Simulation summary

hexagonal chromium disilicide, uniaxially strained by -1.2% along [0001] by rSCAN -> m_h* (harmonic average over directions) 1.140 m_0, E_strained − E_unstrained 2.206 meV/atom, axial stress under uniaxial loading (tensile positive) -4.878 GPa; vs expt.: unstrained CrSi2 (C40, P6222): hole mass = 5 m_e (density-of-states, approximate)
RhNiAl2 in #123 by DFT-PBE -> volume per atom 12.9 Å³ per atom
Cd2HgZnTe4 in P3m1 by DFT-r2SCAN -> calculated minimum vertical band gap 0.665 eV
lanthanum scandate in #10 by DFT-PBEsol -> m_h* (harmonic average over directions) 1.571 m_0, isotropic shear modulus μ (Hill approximation) 50.53 GPa, polycrystalline Young's modulus (Hill) 133.6 GPa
Zr4CN3 in #221, 7.5 GPa by LDA (VWN) -> density of states N(E) averaged over approximately E_F ± 0.2 eV 0.284 states/eV per atom
AsSbCl3I3 in #143 by HSE06@PBE -> calculated minimum vertical band gap 3.339 eV
Si2CN4 in Aea2, +1% biaxial strain in the (001) plane by DFT-PBE (remark: doubtful) -> m_h* (harmonic average over directions) 1.984 m_0
HfTi3Si3Ge in Pm by DFT-PBE -> minimum first-shell coordination distance d_min of Si 2.419 angstrom, first-shell Si bond distance (max.) 2.867 angstrom
MgAl2HfO6 in P4/mmm by r²SCAN+rVV10 -> E_f -2.97 eV/atom
Zr2GeSiO8 in #115, biaxially strained by +1.5% in the (100) plane by DFT-PBEsol -> E_strained − E_unstrained 3.376 meV/atom, average in-plane stress (tensile positive) 1.592 GPa
Co3NiCu2 in #8, +2% axial strain along [010] at fixed cross-section by RPBE -> density of states N(E) averaged over approximately E_F ± 0.2 eV 0.985 states/eV per atom, near-E_F spin polarization -66.48 %, highest spin magnetic moment among all atomic sites 1.706 Bohr magnetons
goethite (HFeO2) in Pnma by PBEsol+U (remark: doubtful) -> average electron effective mass 2.91 m_0